r2SCAN+rVV10 gives Ca4Ag3Bi8 (space group P-4m2) a computed band gap with spin-orbit coupling of 0.00 eV.
r2SCAN+rVV10 gives C6H5NO4S (space group P21/c, monoclinic) a computed band gap of 2.6 eV.
r2SCAN meta-GGA predicts that ScMnZn11 (space group C2/m, monoclinic) has a mean Bader basin volume (Sc) of 12.7 Å³, a mean Bader basin volume (Mn) of 13.1 Å³ and a mean Bader basin volume (Zn) of 15.2 Å³.
r2SCAN meta-GGA predicts that Zr4CoAl (space group I422, tetragonal) has a unscreened plasma energy of free electrons of 2.49 eV, a least unscreened plasma energy over polarisations of 2.07 eV, a lowest plasmon of 16.53 eV, a plasmonic quality −ε1/ε2 at 633 nm of 0.28, a sunlight absorbed by an opaque piece of 36 % and a daylight through a 10 nm film of 24 %.
HSE06 hybrid DFT gives monoclinic CoV2O6 a computed band gap of 3.2 eV.
r2SCAN meta-GGA gives Ba2RhPd3In4 (space group P-4m2, tetragonal) a field gradient Vzz (Ba) of 1.43 ×10²¹ V/m², a field gradient's asymmetry (Ba) of 0.30, a quadrupole coupling size (Ba) of 8.18 MHz, a highest NQR line (Ba) of 4.15 MHz, a field gradient Vzz (Rh) of 0.86 ×10²¹ V/m² and a field gradient's asymmetry (Rh) of 0.00.
r2SCAN meta-GGA gives Ca3Ga2Sn4 (space group C2/m, monoclinic) a unscreened plasma energy of free electrons of 2.29 eV, a least unscreened plasma energy over polarisations of 1.32 eV, a lowest plasmon of 12.70 eV, a sunlight absorbed by an opaque piece of 46 %, a daylight through a 10 nm film of 17 % and a width of hyperbolic range of 0.00 eV.
r2SCAN+rVV10 predicts that C5H5NICl (space group P-1, triclinic) has a mean Bader basin volume (C) of 10.5 Å³, a mean Bader basin volume (H) of 5.3 Å³, a mean Bader basin volume (N) of 13.7 Å³, a mean Bader basin volume (I) of 54.2 Å³ and a mean Bader basin volume (Cl) of 30.8 Å³.